DFT results

SOGGA gives InB3NP3 (space group Pm, no. 6) (remark: doubtful) a refractive index at 589 nm of 3.410 and an extinction coefficient κ (λ = 589 nm) of 1.589.
DFT (r2SCAN) gives W5Mo7 intermetallic (space group P2/m, no. 10) (-2% (001) biaxial strain) (remark: doubtful) a refractive index at 589 nm of 3.856.
DFT (PBEsol) predicts that Al5N3As2 (space group I4/mmm) (remark: doubtful) has a refractive index at 589 nm of 3.400 and an extinction coefficient κ (λ = 193 nm) of 1.889.
SCAN predicts that silver pyrosilicate (Ag6Si2O7) (space group P2/c, no. 13) has a refractive index at 589 nm of 2.464, a refractive index at 193 nm of 1.873 and an extinction coefficient κ (λ = 193 nm) of 0.956.
DFT (PBEsol) predicts that hafnium tantalum tungsten nitride (Hf3Ta2WN6) (space group P3m1, no. 156) has a refractive index at 589 nm of 2.986 and a refractive index at 193 nm of 2.638.
DFT (PBEsol) predicts that Ti3RuRh2 (space group P4/mmm) (remark: doubtful: two programs disagree under PBEsol) has a refractive index at 589 nm of 4.007 and an extinction coefficient κ (λ = 589 nm) of 2.665.
DFT (r2SCAN) predicts that TiMoNiRu5 intermetallic (space group Pmm2, no. 25) (remark: doubtful: two programs disagree under PBEsol) has a refractive index at 589 nm of 3.854, an extinction coefficient κ (λ = 589 nm) of 5.275 and an extinction coefficient κ (λ = 193 nm) of 2.620.
OFR2 predicts that hafnium platinum sulfide (Hf2PtS6) (space group R-3, no. 148) (under 2 GPa) (remark: doubtful) has a refractive index at 589 nm of 3.550 and an extinction coefficient κ (λ = 589 nm) of 1.310.
DFT (r2SCAN) gives SnPtNi6 intermetallic (space group P4/mmm, no. 123) (remark: doubtful: two programs disagree under PBEsol) a refractive index at 589 nm of 2.253.
DFT (r2SCAN) gives MgCuSTe (space group P4/mmm) (at 1.5 GPa) a refractive index at 589 nm of 1.232, an extinction coefficient κ (λ = 589 nm) of 0.811, a refractive index at 193 nm of 2.056 and an extinction coefficient κ (λ = 193 nm) of 1.700.
DFT (PBEsol) predicts that vanadium molybdenum silicide (V2MoSi) (space group Ama2, no. 40) (remark: doubtful: two programs disagree under PBEsol) has a refractive index at 589 nm of 4.348 and an extinction coefficient κ (λ = 589 nm) of 4.015.
DFT (PBEsol) predicts that PbCd3S3Se (space group P4/mmm, no. 123) (remark: doubtful: two programs disagree under PBEsol) has a refractive index at 589 nm of 4.219 and an extinction coefficient κ (λ = 589 nm) of 1.243.
mBJ gives GeMg4O5 (space group I4/mmm, no. 139) (under 20 GPa) (remark: doubtful) a refractive index at 589 nm of 1.888 and an extinction coefficient κ (λ = 589 nm) of 0.521.
DFT (PBEsol) gives CdZnSbN3 (space group Cm, no. 8) (remark: doubtful: two programs disagree under PBEsol) a refractive index at 589 nm of 2.683 and an extinction coefficient κ (λ = 193 nm) of 1.335.
DFT-LDA predicts that TiHf2Se3Te3 (space group P3m1, no. 156) has a refractive index at 589 nm of 3.103, a refractive index at 193 nm of 1.911 and an extinction coefficient κ (λ = 193 nm) of 1.729.
DFT (PBEsol) gives strontium molybdenum oxide (Sr2Mo3O8) (space group C2/m, no. 12) a refractive index at 589 nm of 2.113, a refractive index at 193 nm of 2.578 and an extinction coefficient κ (λ = 193 nm) of 0.904.
DFT (r2SCAN) predicts that lanthanum iridium oxide (La6IrO12) (space group R-3, no. 148) has a refractive index at 589 nm of 2.635, a refractive index at 193 nm of 2.414 and an extinction coefficient κ (λ = 193 nm) of 0.915.
DFT (r2SCAN) predicts that YPd5Se (space group P4/mmm) (remark: doubtful) has a refractive index at 589 nm of 2.855 and an extinction coefficient κ (λ = 589 nm) of 2.980.
MGGAC gives AlB2-type titanium diboride (remark: doubtful) a refractive index at 589 nm of 3.359.
DFT (r2SCAN) predicts that tungsten tin oxide (WSn2O6) (space group P42/mnm, no. 136) has a refractive index at 589 nm of 1.664, a refractive index at 193 nm of 1.656 and an extinction coefficient κ (λ = 193 nm) of 0.890.
DFT (PBEsol) gives MoIr (space group Pmma) (remark: doubtful: two programs disagree under PBEsol) a refractive index at 589 nm of 4.178, an extinction coefficient κ (λ = 589 nm) of 3.982 and an extinction coefficient κ (λ = 193 nm) of 2.526.
DFT (PBEsol) gives magnesium iridium oxide (Mg3IrO6) (space group R-3, no. 148) (+2% (0001) biaxial strain) a refractive index at 589 nm of 1.516 and a refractive index at 193 nm of 1.861.
hybrid DFT (HSE06) gives Ba3In2O6 (space group I4/mmm) a refractive index at 589 nm of 2.052, an extinction coefficient κ (λ = 589 nm) of 0.000, a refractive index at 193 nm of 2.303 and an extinction coefficient κ (λ = 193 nm) of 0.386.
DFT (r2SCAN) gives SbNiF6 (space group R-3, no. 148) a refractive index at 589 nm of 2.223, an extinction coefficient κ (λ = 589 nm) of 1.079, a refractive index at 193 nm of 1.587 and an extinction coefficient κ (λ = 193 nm) of 0.512.